Simulation summary

| compound | functional | remark | ρph(295 K) [μΩ cm] | ρph(373 K) [μΩ cm] |
|---|---|---|---|---|
| Cu3Au-type ScIr₃ | r²SCAN + Boltzmann transport | this method missed its lab check | 21.3 | 26.6 |